Calculations on zinc-blende gallium(III) arsenide [#216] ((110) plane strained biaxially by +2%, remaining dimensions unchanged) with ωB97X yield a calculated E_gap of 4.95 eV. Experiment gives unstrained GaAs (sphalerite, F-43m) a band gap of 1.42 eV (298 K). Calculations on SrMgPdGe2 [#119] (shear strain of +4.5% between the [100] and [001] directions) with r2SCAN (remark: without LO-TO splitting) yield a highest optical phonon frequency at Γ of 286 1/cm. Calculations on Sn2Pb2CGe3 [#25] with HSE06 yield a formation enthalpy of 0.56 eV atom⁻¹. Calculations on cubic BAs [F-43m] (+5.4% shear strain between [110] and [001]) with PET-OMat-S+D3(BJ) (machine-learned potential) yield an E(ε) − E(0) of 17.49 meV atom⁻¹ and a shear stress component of 7.649 GPa. With WC, we obtain for D022 niobium trialuminide [#139] a near-Fermi-level density of states (DOS, window half-width ≈ 0.2 eV) of 0.166 states/eV per atom and an average Fermi velocity of 2.869 10⁵ m/s. With PBEsol, we obtain for hexagonal tungsten disilicide [#180] (under uniaxial strain of +1.6% in the [11-20] direction, other dimensions fixed) a minimum optical phonon frequency ω_min at the Γ point (imaginary modes negative) of 150.1 1/cm. With rMS-RPBEl, we obtain for MgGeSe3 [#148] (remark: doubtful: the gap is so narrow that the bands may be crossed or inverted) a calculated E_gap of 0.04 eV. Calculations on Sc2AgSn [#225] with HSE06 yield a volume per atom of 21.2 Å³ per atom.